First-principles data

At the DFT-HSE06 level, Al incorporated on the Y sublattice neighboring a vacancy on the Y sublattice in cubic Y₂O₃ (remark: the host may rearrange around Al_Y–v_Y(0)) shows a net magnetic moment of the defect with charge 0 of 1 μ_B.

At the DFT-HSE06 level, Si incorporated on the Hf sublattice neighboring Sr incorporated on the Hf sublattice in ferroelectric orthorhombic HfO₂ shows a net magnetic moment of the defect with charge -2 of 0 μ_B.

According to DFT-HSE06, In incorporated on the Ga sublattice neighboring N incorporated on the O sublattice in beta-Ga₂O₃ (C2/m, #12) (remark: In_Ga–N_O(+5) can rearrange into a lower defect; the host may rearrange around In_Ga–N_O(+5); In_Ga–N_O(+5) may not be converged) has a net magnetic moment of the defect with charge +5 of 0 μ_B.

According to DFT-HSE06, B incorporated on the C sublattice neighboring B incorporated on the C sublattice in 3C-SiC has a net magnetic moment of the defect with charge +1 of 1 μ_B, a net magnetic moment of the defect with charge 0 of 0 μ_B, a net magnetic moment of the defect with charge -1 of 1 μ_B and a net magnetic moment of the defect with charge -2 of 0 μ_B.

At the DFT-HSE06 level, Ga incorporated on the Zn sublattice neighboring In incorporated on the Zn sublattice in wurtzite ZnO shows a net magnetic moment of the defect with charge +2 of 0 μ_B.

According to DFT-HSE06, Ge incorporated on the Zr sublattice neighboring an interstitial F atom in monoclinic ZrO₂ (P2₁/c, #14) (remark: Ge_Zr–F_i can rearrange into a lower defect) has a net magnetic moment of the defect with charge 0 of 1 μ_B, a net magnetic moment of the defect with charge -1 of 0 μ_B and a net magnetic moment of the defect with charge -3 of 0 μ_B.

At the DFT-HSE06 level, C incorporated on the O sublattice neighboring an interstitial F atom in low quartz (SiO₂) (remark: C_O–F_i can rearrange into a lower defect) shows a net magnetic moment of the defect with charge +1 of 0 μ_B, a net magnetic moment of the defect with charge 0 of 1 μ_B and a net magnetic moment of the defect with charge -1 of 0 μ_B.

According to DFT-HSE06, N incorporated on the As sublattice neighboring an interstitial H atom in zinc blende GaAs has a net magnetic moment of the defect with charge +1 of 0 μ_B and a net magnetic moment of the defect with charge 0 of 1 μ_B.